formula & space group & system & functional & electron affinity (EA) [eV] \\
\hline
SrLaAuSTe$_{2}$ & Cmcm & (010) slab, 7.2 Å film & DFT-PBEsol & 3.2 \\